water-induced splitting of the Si–N linkage of Si(NHSiH3)(NH2)2-NHSiH3 (a molecular model of silicon nitride) in aqueous media, neat H₂O, associative path, 3 added explicit H₂O by LC-ωPBE-D3(BJ)/SMD//B3LYP-D4 (remark: this method missed its lab check; the change with temperature is unreliable; ωB97M-V's Si-N barriers are far below those from measured etch rates) → log10 of the reaction rate per bond in 1/s from the Eyring equation for pure water at 80 °C 0.1, log10 of the reaction rate per bond in 1/s from the Eyring equation for pure water at 160 °C 0.9
solution-phase oxidation by HO2⁻ of the Si–Ge linkage in SiH(GeH3)2–GeH3 (a cluster mimicking SiGe, with water as solvent), 3 additional explicit water molecules, 1 M etchant, stepwise oxidation by LC-ωPBE-D3(BJ)/SMD//B3LYP-D4 (remark: this method missed its lab check; the change with temperature is unreliable; ωB97M-V's barriers for Ge and SiGe are far above those from measured etch rates) → per-bond log10 TST rate (rate in s⁻¹) for 1 M etchant at T = 80 °C -2.3
aqueous oxidation of the Si-Si bond of SiH2-SiH2 in the ring SiH2(SiH2)4 (a cluster model of amorphous silicon) by HO2⁻, 3 additional explicit water molecules, 1 M etchant, stepwise oxidation by ωB97M-V/C-PCM//B3LYP-D4 (remark: this method missed its lab check; the change with temperature is unreliable) → per-bond log10 TST rate (rate in s⁻¹) for 1 M etchant at T = 80 °C 5.0
the aqueous cleavage of the Si-O bond of Si(OH)3-OSi(OH)3 (a cluster model of SiO2) by water (helped by acetic acid), 3 further explicit waters, etchant at 1 mol/L, associative path by ωB97M-V/C-PCM//B3LYP-D4 (remark: this method missed its lab check; the change with temperature is unreliable) → per-bond log10 TST rate (rate in s⁻¹) for 1 M etchant at T = 80 °C -2.5